Task: estimate the r2SCAN+rVV10 result for cubic Lu₂Ti₂O₇(110) on cubic SrTiO₃(110).
Answer: work of separation 1.27 J m-2, shortest interatomic distance across the interface 1.83 Å and interface dipole -0.787 eV

Task: estimate the r2SCAN+rVV10 result for Au(111) on LiTaO3(10−10) (lithium niobate structure) (remark: this method failed a lab check: a work of adhesion's change between two substrates).
Answer: work of separation 0.580 J m-2, interfacial work of adhesion (bounded above by 2γ of the metal) 0.581 J m-2 and wetting angle θ 122 deg